Computed values

When a free-standing [0001] nanowire (d = 0.82 nm) of Pd₂Al₃ (P3̄m1) (Al₁₀Pd₇ per period, 17 atoms in total) is calculated with r2SCAN (remark: this method missed its lab check on elements' work functions), the work function is 4.45 eV.
When a Zn atom (bonded to 4 O at 1.94 to 2.06 Å) in amorphous Ga-Zn oxide (Ga:Zn = 1:1) (defect-free, quenched sample 6) is calculated with LAK on r2SCAN geometries (remark: such values missed their lab check; a learned potential made the glass), the quadrupole coupling C_Q of ⁶⁷Zn is -14.2 MHz.
We ran LAK on r2SCAN geometries on an O atom (bonded to 2 Ga and 1 Zn; 3.82 Å from the defect) at an O vacancy holding one H (charge -1; as H on metal; the missing O was bonded to 3 Ga; nearest metals Ga at 1.7 Å, Ga at 1.8 Å, Ga at 2.2 Å, Zn at 2.9 Å and Ga at 3.1 Å) in amorphous oxide of Ga and Zn in the atomic ratio 2:1 (remark: such values missed their lab check; a learned potential made the glass; metals trap two of the electrons) and found that its quadrupole coupling C_Q of ¹⁷O is 4.97 MHz.
We ran HISS on an O vacancy near the SiO₂/Si₀.₇₅Ge₀.₂₅(110) interface, with Si₀.₇₅Ge₀.₂₅ strained to Si (within amorphous SiO₂ at 0.3 Å from interface 1, bonded neighbors of site: 2 Si, EF − EV(Si₀.₇₅Ge₀.₂₅) = 0, vs. molecular O₂) (remark: one site in one model; includes a wider rearrangement of the stack; not checked against measurements) and found that its formation energy (charge -1) is 7.67 eV and its formation energy (charge -2) is 8.98 eV.
When an O atom (bonded to 3 In and 1 Zn; 3.06 Å from the defect) at an O vacancy holding two H (charge 0; as two H on metals; the missing O was bonded to 2 In and 1 Ga; nearest metals In at 1.8 Å, Ga at 2.0 Å, In at 2.9 Å, Zn at 3.1 Å and In at 3.3 Å) in a-InGaZnO (In:Ga:Zn = 3:1:1) is calculated with r2SCAN (remark: not checked against measurements; a learned potential made the glass; includes a lasting rearrangement of the glass; with the core hole its sign may differ), the initial-state O 1s binding-energy shift (relative to its element's mean in the defect-free film) is 0.25 eV and the initial-state O 1s binding-energy shift (relative to the same atom without the defect) is 0.30 eV.
When the reaction Al(CH3)2* → AlCH3* + CH3* (decomposition of an adsorbed fragment; the group's CH3 moves to a surface In atom that is bonded to its site, and its Al atom bonds to a surface P atom that is two bonds from its site) at two bonded surface atoms (In-CH3 and P-Al(CH3)2) on otherwise bare InP(110) (1.47 nm² slab cell) is calculated with RPBE//r2SCAN+rVV10 (remark: not checked against measurements; the initial surface has a lower form; the surface rearranged as it relaxed), the reaction energy is 0.34 eV.
When an intermediate of the gas-phase ligand exchange Rh(acac)(cod) + BCl3 → Rh(cod)Cl + BCl2OC(CH3)(CHC(CH3)(O)) (singlet, with both the old and the new bonds; acac: acetylacetonate, cod: 1,5-cyclooctadiene) is calculated with r2SCAN-D4//ωB97X-D3(BJ) (remark: not checked against measurements), the enthalpy at 298 K relative to the separated reactants is -50.5 kJ/mol.
When a Si atom (in a molecule with no bond to the surface; bonded to N and 3 C) of intact adsorbed SiMe3(NMe2) on hydroxylated α-Al2O3(0001), with 15.3 bridging OH per nm² (coverage 0.73 per nm²) is calculated with r2SCAN ΔSCF on r2SCAN+rVV10 geometries (remark: not checked against measurements), the core-level Si 2p3/2 binding-energy shift (relative to Si bonded to N and 3 C in gaseous SiMe3(NMe2)) is -0.59 eV, the initial-state part of the Si 2p3/2 shift (relative to Si bonded to N and 3 C in gaseous SiMe3(NMe2)) is 0.17 eV and the final-state (screening) part of the Si 2p3/2 shift (relative to Si bonded to N and 3 C in gaseous SiMe3(NMe2)) is -0.76 eV.
We ran rev-vdW-DF2//r2SCAN+rVV10 on the removal of one surface atom as GeCl2(g) on H-terminated Ge(111) (one H per top Ge atom) with 1.6 HCl per nm² adsorbed (lateral cell area of 1.25 nm²) (remark: not checked against measurements; a rebuilt layer, which a real surface needn't reach; an upper bound) and found that its removal energy (at the easiest site found, with any ligands taken from the surface) is 2.08 eV.
When a Si atom (bonded to 3 O at 1.60 to 1.61 Å and 1 N at 1.73 Å; bonded to the added O; 0.8 Å into the amorphous SiO2 from the interface) at an N dangling bond (backed by two Si) with O in place of the N (charge 0; 0.1 Å into the amorphous SiO2 from the interface) in a stack of nitrided SiO₂/Si(110) is calculated with HSE06 ΔSCF (remark: atoms' shifts narrowly missed their lab check; one small model of the interface; the frozen core made Si's shifts 12% too large in test molecules), the core-level Si 2p binding-energy shift (relative to the same atom without the defect) is 0.37 eV.
We ran rev-vdW-DF2 on *(CH₃)₃CNH₂ → *CH₃C(CH₂)(CH₃)NH₂ + *H on CH₃*-precovered Ru(0001), 5.9 CH₃* nm⁻² (simulation cell of 1.02 nm² in the surface plane) (remark: this method missed its lab check on clean surfaces' barriers) and found that its activation barrier from the adsorbed reactant is 0.71 eV and its energy of the transition state less that on the clean surface, both relative to the gas is 0.89 eV.
When a Ga atom (bonded to 4 O; 2.75 Å from the defect) at an O vacancy with one H 5.5 Å away (charge +1; as H on metal; the missing O was bonded to 1 In and 2 Ga; the metals nearest to the vacant site are Ga at 1.8 Å, Ga at 2.1 Å, In at 2.3 Å, Ga at 2.8 Å and Ga at 3.3 Å) in a-InGaZnO (In:Ga:Zn = 2:3:1) is calculated with r2SCAN (remark: such values missed their lab check; a learned potential made the glass; the sign means little, as η is near 1), the quadrupole coupling C_Q of ⁷¹Ga is -16.9 MHz and the field-gradient asymmetry η is 0.91.
We ran rev-vdW-DF2 on CH3CH(CH3)NCHCH adsorbed on Ni/Si-terminated NiSi(010) (axes b < a < c) and found that its shortest bond from adsorbate C to surface Si is 1.85 Å, its shortest bond from adsorbate C to surface Ni is 2.26 Å, its shortest bond from adsorbate N to surface Si is 1.81 Å, its longest C-C bond length within the adsorbate is 1.53 Å and its longest C-N bond length within the adsorbate is 1.49 Å.
When Ba at the Nb position in B-niobium pentoxide (C2/c) is calculated with r2SCAN, the Bader charge of the Ba atom (defect charge +3) is 1.65 e, the Bader charge of the Ba atom (defect charge +1) is 1.63 e, the Bader charge of the Ba atom (defect charge 0) is 1.63 e, the Bader charge of the Ba atom (defect charge -1) is 1.62 e and the Bader charge of the Ba atom (defect charge -3) is 1.61 e.
When the gas-phase reaction Mo(cyclo[CH2CHCHCHCHCHCH])(CO)2 + Si(OH)(CH3)(OSiH3)2 → MoH(cyclo[CH2CHCHCHCHCHCH])(OSi(CH3)(OSiH3)2)(CO)2 (second reactant: a molecular model of a silanol beside a methyl; surface modeled: a low-k organosilicate) is calculated with PW6B95-D3(BJ)//ωB97X-D3(BJ) (remark: not checked against measurements), the activation enthalpy at 298 K (from separated reactants, singlet path) is -4.5 kJ/mol.
When the reaction Ni(tmeda)Cl2* → NiCl2* + tmeda* on Al/Ni-terminated NiAl(110) precovered with 3.0 CH3CH(CH2)CH3 per nm² (1.64 nm² cell, tmeda: tetramethylethylenediamine) is calculated with harmonic transition-state theory on RPBE//rev-vdW-DF2 (remark: the path may rise further; only an estimate, as no saddle converged; may be too fast, as any rise to the separated fragments isn't counted; may be bound too weakly, as this method favours another spin; the reactant is unbound in this method, so this means little), the log10 of the forward rate constant in s⁻¹ (200 °C) is -1.4, the log10 of the forward rate constant in s⁻¹ (300 °C) is 1.0 and the log10 of the forward rate constant in s⁻¹ (400 °C) is 2.6.
When Ti at the C position in 4H-silicon carbide (P6₃mc) (4H polytype, C(h) site, +1 charge state, 1 unpaired electron, off-site Ti akin to an interstitial adjacent to a vacancy) is calculated with HSE06 (partly with r2SCAN force constants) + T-matrix (remark: not checked against measurements; the defect's scattering is probably a little low; a charged defect's resonance can depend on the cell's size; leaves out scattering by the defect's spin or reorientation; from a small supercell, whose images affect the defect strongly), the lowest resonant phonon-scattering frequency (sharp or broad, from the scattering phase shifts) is 5.2 THz.
We ran r2SCAN-D4/SMD//B3LYP-D4 on Zr–O bond cleavage in Zr(OH)₃-OZr(OH)₃ (a cluster model of ZrO₂) by H₃PO₄ in aqueous solution (microsolvated by 3 additional H2O, etchant at 1 M, associative route (new group binds the metal first), not the lowest identified) (remark: this method missed its lab check; the metal has fewer neighbors than in many solids, so may react far more easily than its film; the metal may hold too few waters; ωB97M-V's barriers on metals are below measured ones; forms with a further bridge, which can be much lower, were left out) and found that its Gibbs energy barrier at 25 °C (largest rise from the reactants or any minimum reached first) is 51.5 kJ/mol.
When Al,Nb-codoped polar orthorhombic HfO₂ (Pca2₁) with 6.25% Al and 6.25% Nb on the cation sites (ε = 0% (biaxial), (001) film, Hf₂₈Al₂Nb₂O₆₄ SQS supercell, uniform P reversal, oxygen moving across the cation planes via a Pbcm structure) is calculated with r2SCAN (remark: not checked against measurements), the switching barrier is 176.7 meV per formula unit, the energy of the reversed state relative to the start, with the dopants left in place is 2.0 meV per formula unit and the spontaneous polarization (half the charge switched along c) is 76.9 μC/cm².
We ran DD-PBE0 on HSE06 geometries on Hg at the Si position in alpha-quartz silica (P3₂21) (charge -1, spin 1/2, about C2 symmetry, nucleus: Si with 4 O at 1.58 to 1.64 Å, 3.38 Å from the atom with the most spin, mean of 2 alike) and found that its net spin on the atom (in its Voronoi cell) is 0.001 electrons.
When an In atom (bonded to 5 O at 2.09 to 2.17 Å) in amorphous In-Ga-Zn oxide (In:Ga:Zn = 10:1:1) (defect-free, quenched sample 6) is calculated with r2SCAN with semicore states (remark: such values missed their lab check, which had only other elements; a learned potential made the glass), the quadrupole coupling C_Q of ¹¹⁵In is -174 MHz.
We ran harmonic transition-state theory on RPBE//rev-vdW-DF2 on the reaction Br2* → 2 Br* on Mo/Si-terminated tetragonal MoSi2(110) (remark: no saddle, as the path falls straight to the products; a reactant or product has no intact minimum) and found that its log10 of the backward rate constant in s⁻¹ (300 °C, per site at unit coverages) is -7.7.
We ran r2SCAN+rVV10 on the reaction Si-Si + H2 → Si-H + H-Si of one molecule with one Si-Si bond in Si₄₀O₇₀ model of amorphous SiOₓ with x = 1.75 (at one 2.35 Å bond picked as typical, with the attacked Si bonded to 3 O and 1 Si, and the leaving Si to 3 O and 1 Si at angles of 105°, 112° and 116° to the bond, before the molecule comes) (remark: the glass is a bond-switching model) and found that its Bader charge of the attacked Si is 2.47 e and its Bader charge of the leaving Si is 2.44 e.
When a Nb atom (in Cl2Nb; bonded to 2 Cl, and to 4 W of the surface) of reacted NbCl5 (split into Cl2Nb (on W) and 3 × Cl (on W)) on bare W(110) (coverage 0.88 per nm²) is calculated with r2SCAN+rVV10 (remark: other products may be lower), the shortest bond length Nb-Cl is 2.39 Å, the longest bond length Nb-Cl is 2.42 Å, the shortest bond length Nb-W (to the surface) is 2.61 Å, the longest bond length Nb-W (to the surface) is 2.99 Å and the height above the adsorbate-free surface's top heavy atom is 2.1 Å.